Computed values

We ran DD-PBE0 on HSE06 geometries on the F–Ti complex (FO–TiHf) in o-HfO2 (Pca2_1, #29) (charge +2, spin 1/2, on the O site with 3 Hf at a mean 2.10 Å, about C1 symmetry) (remark: the electron may be partly the host's own) and found that its N↑ − N↓ summed over all F atoms is 0.00 electrons, its N↑ − N↓ summed over all Hf atoms is -0.02 electrons, its N↑ − N↓ summed over all O atoms is 1.05 electrons and its N↑ − N↓ summed over all Ti atoms is -0.04 electrons.